formula & symmetry & system & theory & remark & result \\
\hline
GaAlNAs & Pmn21, orthorhombic & Zn_Al center, 1 out of 8 & PBEsol & - & average DOS within approximately ±0.4 eV of the Fermi level 0.067 states/eV per atom \\
intermetallic Sc2Al & P63/mmc, hexagonal & - & SCAN & - & average DOS within approximately ±0.4 eV of the Fermi level 1.057 states/eV per atom \\
ruthenium rhodium telluride (RuRhTe4) & P21/c, monoclinic & V_Ru⁰ center, 24 atoms/cell & HSEsol & - & average DOS within approximately ±0.4 eV of the Fermi level 0.341 states/eV per atom \\
cobalt nickel germanide (Co3NiGe8) & C2, monoclinic & Ge_i⁰ center, 36 atoms/cell & r²SCAN & - & average DOS within approximately ±0.4 eV of the Fermi level 0.313 states/eV per atom \\
intermetallic Rh3Pt13 & Amm2, orthorhombic & - & PBEsol & - & average DOS within approximately ±0.4 eV of the Fermi level 1.556 states/eV per atom \\
intermetallic RhRu3Ni2 & Pm, monoclinic & - & HSEsol & doubtful: a missing or small moment may come from starting with too little spin, or none & average DOS within approximately ±0.4 eV of the Fermi level 0.822 states/eV per atom \\
niobium nickel boride (NbNiB2) & Pnma, orthorhombic & - & HSE06 & doubtful: the average over energy may be far from the value at the Fermi level itself, and can even change the other way & average DOS within approximately ±0.4 eV of the Fermi level 0.260 states/eV per atom \\
titanium sulfide (TiS2) & P42/mnm, tetragonal & - & LDA & - & average DOS within approximately ±0.4 eV of the Fermi level 0.233 states/eV per atom \\
intermetallic Mg2RhGa & P63/mmc, hexagonal & Al_Ga center, 1 out of 8 & r²SCAN & - & average DOS within approximately ±0.4 eV of the Fermi level 0.497 states/eV per atom \\
Zr5C4N & Immm, orthorhombic & V_C⁰ center (site 2 of 2), 30 atoms/cell & HSE06 & - & average DOS within approximately ±0.4 eV of the Fermi level 0.169 states/eV per atom \\
scandium palladium aluminum silicide (Sc3PdAl3Si2) & P31m, trigonal & As_Si center, 1 out of 6 & r²SCAN & doubtful: the average over energy may be far from the value at the Fermi level itself, and can even change the other way & average DOS within approximately ±0.4 eV of the Fermi level 0.422 states/eV per atom \\
intermetallic Ti3Ni4 & R-3, rhombohedral & Hf_Ni center (14-fold site), 1 out of 16 & HSE12s & - & average DOS within approximately ±0.4 eV of the Fermi level 0.623 states/eV per atom \\
ZnPbAsSb & I212121 & - & LDA & - & average DOS within approximately ±0.4 eV of the Fermi level 0.173 states/eV per atom \\
Ti4MoWP4 & P4/m & - & HSE06 & - & average DOS within approximately ±0.4 eV of the Fermi level 0.418 states/eV per atom; Voigt–Reuss–Hill shear modulus 118.7 GPa; Hill-averaged Young's modulus 296.9 GPa; ΔH_mix relative to Ti2WP2 (P4/mbm) and Ti2MoP2 (P4/mbm) -0.922 meV per atom; ν_VRH 0.251; longitudinal sound velocity vl (polycrystalline) 7.072 km s⁻¹ \\
iron silicide (Fe5Si3) & P63/mcm, hexagonal & Ir_Fe center (8-fold site), 1 out of 20 & EV93 & - & average DOS within approximately ±0.4 eV of the Fermi level 0.797 states/eV per atom; spin polarisation in the vicinity of the Fermi level -52.29 %; net spin magnetization integrated over the cell 32.39 μB; largest local spin magnetic moment μ_spin 2.069 μB \\
TiMo3Se7Te & P1, triclinic & O_i⁰ center, 24 atoms/cell & r2SCAN+rVV10 & doubtful: the average over energy may be far from the value at the Fermi level itself, and can even change the other way & average DOS within approximately ±0.4 eV of the Fermi level 0.157 states/eV per atom \\
HfPt9Sn2 & P4/mmm & - & rVV10 & - & average DOS within approximately ±0.4 eV of the Fermi level 0.317 states/eV per atom \\
intermetallic Pt2Sn3 & P63/mmc, hexagonal & vanadium substituting for tin (6-fold site), x_V = 16.7% & WC & - & average DOS within approximately ±0.4 eV of the Fermi level 0.581 states/eV per atom; spin polarisation in the vicinity of the Fermi level 22.01 %; net spin magnetization integrated over the cell 1.783 μB; largest local spin magnetic moment μ_spin 2.028 μB \\
palladium zinc arsenide (Pd14ZnAs) & Amm2, orthorhombic & - & SCAN+rVV10 & - & average DOS within approximately ±0.4 eV of the Fermi level 1.052 states/eV per atom \\
cobalt germanide (Co5Ge3) & P63/mcm, hexagonal & Pb_Ge center, 1 out of 12 & r²SCAN & - & average DOS within approximately ±0.4 eV of the Fermi level 0.524 states/eV per atom; spin polarisation in the vicinity of the Fermi level -38.89 %; net spin magnetization integrated over the cell 23.84 μB; largest local spin magnetic moment μ_spin 1.579 μB \\
intermetallic Cu4Au4In & Cm, monoclinic & - & r2SCAN-L & - & average DOS within approximately ±0.4 eV of the Fermi level 0.289 states/eV per atom \\
strontium lanthanum silicide (Sr3La3Si4) & C2, monoclinic & Sr_La⁰ center (site 1 of 2), 30 atoms/cell & r²SCAN & - & average DOS within approximately ±0.4 eV of the Fermi level 0.620 states/eV per atom \\
intermetallic RhSn2 & I4/mcm, tetragonal & - & r²SCAN & - & average DOS within approximately ±0.4 eV of the Fermi level 0.353 states/eV per atom \\
tantalum molybdenum nitride (TaMoN) & P4/nmm, tetragonal & Ag_Mo center, x_Ag = 12.5% & rev-vdW-DF2 & - & average DOS within approximately ±0.4 eV of the Fermi level 0.388 states/eV per atom \\